Q: What does r2SCAN+D3(BJ)-ATM+SOC give for a Zr_Hf center in Hf4SiP (P4/mcc) (on 1 of 16 sublattice sites)?
A: The near-Fermi-level density of states (DOS, window half-width ≈ 0.4 eV) is 0.366 states/eV per atom.

Q: What does PET-OMat-S (machine-learned potential) give for Sc6RuGa2 (P-62m)?
A: The VRH shear modulus G is 30.51 GPa, the Hill-averaged Young's modulus is 79.76 GPa, the C11 is 104.5 GPa, the C12 is 47.44 GPa, the C13 is 56.97 GPa and the C33 is 88.69 GPa.